Calculated properties

triclinic C8H16Mn3N6O16 (P-1, triclinic), (011) surface plane, terminated by H over H, OH, OH, OH, ONH, CO and C3H; r²SCAN+U+rVV10; tensile surface stress averaged over directions: 0.0 N/m
orthorhombic TaWB (Cmcm, orthorhombic), (010) surface plane, terminated by B over Ta; DFT-r2SCAN; tensile surface stress averaged over directions: 3.4 N/m
C15 HfMo2, (100) surface plane, terminated by a half layer of Mo over Hf; DFT-r2SCAN; tensile surface stress averaged over directions: 3.1 N/m
mu-Ta6Fe7, (01-12) surface plane, terminated by a half layer of Fe over Ta, Fe and Ta2Fe2; DFT-r2SCAN; tensile surface stress averaged over directions: 2.5 N/m
tetragonal HfZr4TiSi4 (P4/m, tetragonal), (201) surface plane, terminated by 2 Si over 2 Zr; DFT-r2SCAN; tensile surface stress averaged over directions: 1.4 N/m
Sn3WO6 (C2/c), (001) surface, ending in O over Sn; r²SCAN+rVV10; tensile surface stress averaged over directions: 0.2 N/m
orthorhombic Nd3Ni2Sn7 (Cmmm, orthorhombic), (010) surface plane, terminated by a half layer of NdSn over 2 Sn; DFT-r2SCAN; tensile surface stress averaged over directions: 1.4 N/m
B2 PdCu, (111) surface plane, terminated by a half layer of Pd over Cu; DFT-r2SCAN; tensile surface stress averaged over directions: 1.3 N/m
Ag2Sn3Se4 (C2/m), (001) surface, ending in Ag over Se; r²SCAN+rVV10; tensile surface stress averaged over directions: -0.3 N/m
tetragonal TiRu4Al3 (I4/mmm, tetragonal), (101) surface plane, terminated by a half layer of Al over Ru, Al, Ru and Ti; DFT-r2SCAN; tensile surface stress averaged over directions: 2.2 N/m
tetragonal Mn3Pt (P-4m2, tetragonal), (111) surface plane, terminated by Mn3Pt over Mn3Pt; DFT-r2SCAN; tensile surface stress averaged over directions: 1.2 N/m
cubic Ni2NbSn (Fm-3m, cubic), (111) surface plane, terminated by a half layer of Sn over Ni; DFT-r2SCAN; tensile surface stress averaged over directions: 3.3 N/m
monoclinic La4N2Se3 (C2/c, monoclinic), (101) surface plane, terminated by N over LaSe; r²SCAN+rVV10; tensile surface stress averaged over directions: 0.5 N/m
tetragonal SrTiO3 (strontium titanate) (P4mm, tetragonal), (100) surface plane, terminated by a half layer of TiO2 over SrO; DFT-r2SCAN; tensile surface stress averaged over directions: 2.0 N/m
orthorhombic FeCo6Al5 (Cmmm, orthorhombic), (010) surface plane, terminated by Co2Al2 over FeCo2Al; DFT-r2SCAN; tensile surface stress averaged over directions: 1.8 N/m
rhombohedral Ba4Mn3ScO12 (R-3m, rhombohedral), (01-12) surface plane, terminated by BaO over Ba; DFT-r2SCAN; tensile surface stress averaged over directions: 0.6 N/m